First-principles data

Crystal & Symmetry & System & Method & Remark & Result \\
\hline
Ag2CuAl & P3m1, no. 156 & - & EAM (force field) & - & compression modulus 107 GPa \\
SnO2 & P3221 & (0001) surface, 8.3 Å film & DFT-r2SCAN & - & surface energy σ 0.6 J/m^2 \\
Sb2S3 & Pnma, no. 62 & isolated sheet, layer count 2 & PBE+D3 & - & E_vac − E_CBM 4.5 eV \\
Cr4S3OBr4 & - & isolated sheet & rev-vdW-DF2 & - & net magnetization 1.0 μB per atom \\
Th3Si2(1 0 1) surface & P4/mbm, no. 127 & 5.4 Å slab & r2SCAN+SOC & - & near-Fermi-level density of states (DOS, window half-width ≈ 0.2 eV) 1.086 states/eV per atom \\
NaNbO3 & R3c & (11-20) surface, 11.0 Å film & DFT-PBEsol & - & surface energy σ 0.9 J/m^2 \\
Mn2CoO3(0 0 1) surface & Immm, no. 71 & 8.9 Å slab & rigid-ion Morse (force field) & - & surface energy σ 1.7 J/m^2 \\
SbPbAsO6(11-20) surface & P312, no. 149 & 10.4 Å slab & DFT-PBE & - & ionisation energy 7.2 eV \\
GeS2 & Ibam, no. 72 & point defect Al(Ge), -2.4% biaxial strain in the (001) plane, 1/12 doping & rVV10 & doubtful: the moment doesn't fit the electron count, so bands are partly filled on this k-mesh & total spin magnetic moment of the cell 0.833 μB; maximum spin magnetic moment on a single atom 0.079 μB \\
Al2NP & R3m & - & MACE-MPA-0 (machine-learned potential) & - & C44 54.93 GPa; Poisson's ratio (Voigt–Reuss–Hill average) 0.297; H_V (empirical estimate) 8.019 GPa; v_L (polycrystal) 8.246 km s⁻¹; transverse wave speed c_T in a polycrystalline solid 4.427 km s⁻¹; elastic Debye temperature θ_D 594.7 K \\
Ta2Nb2P3N & C2 & Si substituting for P (next to 2 Nb and 4 Ta), 8.33% Si & DFT-PBEsol & - & calculated E_LUMO − E_HOMO 0.000 eV \\
Ge13Si & R3m, no. 160 & - & DFT (LDA) & doubtful: it includes the strain energy of another functional's geometry & ΔH_f 0.0 eV per atom \\